Q: What does HSE06@PBE give for a nanosheet of orthorhombic diantimony trisulfide (layer count 2)?
A: The calculated energy band gap is 1.9 eV.
In the lab, bulk Sb2S3 (Pnma) shows a band gap of 1.7 eV (0 K).